Calculated properties

With PET-OMat-S (machine-learned potential), we obtain for rhombohedral TaV2MoO6 (R3) (-0.8% isotropic strain within the (0001) plane) (remark: doubtful: it relaxed to a cell whose proportions differ from the given one's by over 8%) an average volume per atom of 11.9 Å3/atom. With PBEsol, we obtain for monoclinic Cu2SiSe3 (Cc) (+4.5% isotropic strain within the (100) plane) an average volume per atom of 21.6 Å3/atom.